We ran r2SCAN on Ti<sub>3</sub>PdN (I4/mcm, #140) and found that its volume is 14 Å³/atom.
We ran r2SCAN on Ti<sub>4</sub>MnFe<sub>3</sub> (P4/mmm, #123) and found that its volume is 13 Å³/atom.
We ran r2SCAN+rVV10 on TlIn<sub>2</sub>Ga<sub>3</sub>I<sub>6</sub> (C2/m, #12) and found that its volume is 38 Å³/atom.
We ran r2SCAN on MgZn (Pm-3m, #221) and found that its volume is 17 Å³/atom.
When Ti<sub>4</sub>MoNi<sub>3</sub> (Pmmm, #47) is calculated with r2SCAN, the volume is 14 Å³/atom.
We ran r2SCAN+rVV10 on C30H41KO6Si (R3m) and found that its volume is 10 Å³/atom.
When HoReB<sub>4</sub> (Pbam, #55) is calculated with r2SCAN, the volume is 10 Å³/atom.
We ran r2SCAN+rVV10 on RbTiICl<sub>4</sub> (C2/m, #12) and found that its volume is 35 Å³/atom.